Calculated properties

| compound | symmetry | theory | remark | result |
|---|---|---|---|---|
| indium sesquioxide (In2O3) | Pbcn | HSE06 | or more | min[E_CB2(k) − E_CB1(k)] for k near the CBM (HSE06) 3 eV |
| indium oxide fluoride (InOF) | Pmn2_1 | HSE06 | or more | min[E_CB2(k) − E_CB1(k)] for k near the CBM (HSE06) 3 eV; smallest HSE06 direct gap between the first and second conduction bands near the band edge (up to 5 eV) 5.00 eV |